First-principles data

An O atom (bonded to 1 Ga and 2 Zn; 2.74 Å from the defect) at an O vacancy holding one H (charge -1; as H on metal; the missing O was bonded to 1 In and 3 Zn; nearest metals Zn at 1.7 Å, In at 2.0 Å, Zn at 2.3 Å, Zn at 3.1 Å and Zn at 3.2 Å) in a-InGaZnO4 (low density, 4.75 g/cc) was studied in LAK on r2SCAN geometries (remark: such values missed their lab check; a learned potential made the glass; it may ionize in a larger cell; metals trap two of the electrons, and in HSE06 such forms are almost never as stable as charge +1), where its ¹⁷O quadrupolar coupling constant C_Q equals 5.07 MHz.